Simulation summary

amorphous 1:3:6 indium-gallium-zinc oxide, In atom (neighbours O at 2.11, 2.16, 2.17, 2.17 and 2.30 Å; H at 1.82 Å; nearest metal Zn at 3.16 Å; 1.82 Å from the defect) at interstitial H (charge -1; as H on metal; nearest metals In at 1.8 Å, Zn at 1.9 Å, Zn at 2.5 Å, Zn at 3.0 Å and Zn at 3.0 Å) by r²SCAN ΔSCF (remark: not checked against measurements; a learned potential made the glass; usually not the lowest form at this charge; without the cell's charged background, about 0.2 eV higher per unit of positive charge) => core-level In 3d binding-energy shift (relative to its element's mean in the defect-free film) -0.67 eV
amorphous HfO$_2$/amorphous InGaZnO$_4$ heterostructure, In atom (bonded to 5 O at 2.03 to 2.26 Å; 3.2 Å from the defect's centre; 0.2 Å into the amorphous InGaZnO4 from the interface) at an O vacancy (charge +2; 1.9 Å into the amorphous HfO2 from the interface) in a stack by r²SCAN ΔSCF on HSE06 geometries (remark: atoms' shifts narrowly missed their lab check; one small model of the interface; includes a wider rearrangement of the stack; atoms move off their sites; the defect has rebonded away from its first site) => core-level In 3d binding-energy shift (relative to the same atom without the defect) 0.12 eV
amorphous HfO2 on amorphous In2O3, In atom (bonded to 5 O at 2.08 to 2.31 Å and 1 S at 2.69 Å; bonded to the added S; 1.1 Å into the amorphous HfO2 from the interface) at an O vacancy with added S (charge +2; 2.6 Å into the amorphous HfO2 from the interface) in a stack by HSE06 ΔSCF (remark: atoms' shifts narrowly missed their lab check; one small model of the interface; includes a wider rearrangement of the stack; includes this model's interface dipole) => core-level In 3d binding-energy shift (relative to the mean line inside the amorphous In2O3 without the defect) 0.09 eV
amorphous 4:1:1 indium-gallium-zinc oxide, In atom (neighbours O at 2.09, 2.10, 2.20 and 2.25 Å; H at 1.75 Å; nearest metal In at 3.18 Å; 1.75 Å from the defect) at an O vacancy holding one H (charge -1; as H on metal; the missing O was bonded to 4 In; nearest metals In at 1.6 Å, In at 2.0 Å, In at 2.3 Å, In at 2.7 Å and In at 3.8 Å) by LAK ΔSCF on r²SCAN geometries (remark: not checked against measurements; a learned potential made the glass; it may ionize in a larger cell; metals trap two of the electrons, and in HSE06 such forms are almost never as stable as charge +1; without the cell's charged background, about 0.2 eV higher per unit of positive charge) => core-level In 3d binding-energy shift (relative to its element's mean in the defect-free film) 0.00 eV
amorphous In-Ga oxide (In:Ga = 1:2), In atom (neighbours O at 2.01, 2.05, 2.10, 2.20, 2.23 and 2.59 Å; nearest metal In at 3.07 Å), defect-free, quenched sample 3 by LAK ΔSCF on r²SCAN geometries (remark: not checked against measurements; a learned potential made the glass) => core-level In 3d binding-energy shift (relative to its element's mean in the defect-free film) 0.04 eV
a-In-Zn-O (cation ratio In:Zn = 1:1), In atom (with a share of the trapped electrons; neighbours O at 2.13, 2.18, 2.18 and 2.31 Å; nearest metal In at 2.78 Å; 2.52 Å from the defect) at interstitial H (charge -1; as a hydroxyl; nearest metals In at 2.5 Å, In at 2.5 Å, In at 2.7 Å, Zn at 2.8 Å and In at 2.9 Å) by r²SCAN ΔSCF (remark: not checked against measurements; a learned potential made the glass; it may ionize in a larger cell; metals trap two of the electrons, and in HSE06 such forms are almost never as stable as charge +1; without the cell's charged background, about 0.2 eV higher per unit of positive charge) => core-level In 3d binding-energy shift (relative to its element's mean in the defect-free film) -0.34 eV
amorphous In-Zn oxide (In:Zn = 5:1), In atom (with a share of the trapped electrons; neighbours O at 2.07, 2.15, 2.23 and 2.62 Å; H at 2.18 Å; nearest metal In at 2.97 Å; 1.72 Å from the defect) at an O vacancy holding one H (charge -1; as H on metal; the missing O was bonded to 4 In; nearest metals In at 1.7 Å, In at 2.4 Å, In at 2.4 Å, In at 2.8 Å and Zn at 3.4 Å) by r²SCAN ΔSCF (remark: not checked against measurements; a learned potential made the glass; metals trap two of the electrons, and in HSE06 such forms are almost never as stable as charge +1; without the cell's charged background, about 0.2 eV higher per unit of positive charge) => core-level In 3d binding-energy shift (relative to its element's mean in the defect-free film) -0.22 eV
amorphous In-Zn oxide (In:Zn = 2:1), nearest metal to an H on metal at interstitial H (charge -1) by LAK ΔSCF on r²SCAN geometries (remark: not checked against measurements; a learned potential made the glass; without the cell's charged background, about 0.2 eV higher per unit of positive charge; some sites aren't minima in HSE06; some sites include a lasting rearrangement of the glass; most sites probably have a lower form) => core-level In 3d binding-energy shift (relative to its element's mean in the defect-free film, mean over 17 sites where that is In) -0.09 eV, core-level In 3d binding-energy shift (relative to its element's mean in the defect-free film, lowest of 17 sites where that is In) -0.44 eV, core-level In 3d binding-energy shift (relative to its element's mean in the defect-free film, highest of 17 sites where that is In) 0.21 eV, core-level In 3d binding-energy shift (relative to its element's mean in the defect-free film, mean over the 3 sites where it's bonded to 4 O and 1 H) -0.02 eV, core-level In 3d binding-energy shift (relative to its element's mean in the defect-free film, mean over the 14 sites where it's bonded to 5 O and 1 H) -0.11 eV
amorphous 2:3:1 indium-gallium-zinc oxide, metal atom (of those within 4 Å) whose 1s level changes most at an O vacancy (charge +2) by HSE06 ΔSCF on r²SCAN geometries (remark: not checked against measurements; a learned potential made the glass; without the cell's charged background, about 0.2 eV higher per unit of positive charge; some sites include a lasting rearrangement of the glass) => core-level In 3d binding-energy shift (relative to its element's mean in the defect-free film, mean over the 4 sites where it's bonded to 4 O) 0.66 eV, core-level In 3d binding-energy shift (relative to its element's mean in the defect-free film, mean over the 9 sites where it's bonded to 5 O) 0.52 eV, core-level Zn 2p binding-energy shift (relative to its element's mean in the defect-free film, mean over 4 sites where that is Zn) 0.44 eV, core-level Zn 2p binding-energy shift (relative to its element's mean in the defect-free film, lowest of 4 sites where that is Zn) 0.01 eV, core-level Zn 2p binding-energy shift (relative to its element's mean in the defect-free film, highest of 4 sites where that is Zn) 0.96 eV
amorphous 1:2:1 indium-gallium-zinc oxide, In atom (neighbours O at 2.13, 2.15, 2.22, 2.36 and 2.64 Å; H at 1.70 Å; nearest metal Zn at 2.87 Å; 1.7 Å from the defect) at interstitial H (charge -1; as H on metal; nearest metals In at 1.7 Å, Ga at 2.5 Å, Ga at 3.1 Å, Ga at 3.1 Å and In at 3.2 Å) by r²SCAN ΔSCF (remark: not checked against measurements; a learned potential made the glass; usually not the lowest form at this charge; without the cell's charged background, about 0.2 eV higher per unit of positive charge) => core-level In 3d binding-energy shift (relative to its element's mean in the defect-free film) -0.26 eV
amorphous 3:2:1 indium-gallium-zinc oxide, In atom (with a share of the trapped electrons; neighbours O at 2.11, 2.17, 2.20 and 2.31 Å; nearest metal Ga at 2.64 Å; 1.86 Å from the defect) at an O vacancy with one H 2.9 Å away (charge -1; as H on metal; the missing O was bonded to 1 In, 1 Ga and 2 Zn; the metals nearest to the vacant site are Ga at 1.7 Å, In at 1.9 Å, Zn at 2.2 Å, Zn at 2.3 Å and In at 3.6 Å) by HSE06 ΔSCF on r²SCAN geometries (remark: not checked against measurements; a learned potential made the glass; it may ionize in a larger cell; metals trap two of the electrons, and in HSE06 such forms are almost never as stable as charge +1; without the cell's charged background, about 0.2 eV higher per unit of positive charge) => core-level In 3d binding-energy shift (relative to its element's mean in the defect-free film) -0.02 eV
amorphous 5:1:6 indium-gallium-zinc oxide, In atom (neighbours O at 2.11, 2.16, 2.18, 2.18 and 2.37 Å; H at 1.83 Å; nearest metal Zn at 3.09 Å; 1.83 Å from the defect) at interstitial H (charge -1; as H on metal; nearest metals In at 1.8 Å, Ga at 2.2 Å, Zn at 2.6 Å, Zn at 2.7 Å and Ga at 2.9 Å) by LAK ΔSCF on r²SCAN geometries (remark: not checked against measurements; a learned potential made the glass; usually not the lowest form at this charge; without the cell's charged background, about 0.2 eV higher per unit of positive charge) => core-level In 3d binding-energy shift (relative to its element's mean in the defect-free film) -0.16 eV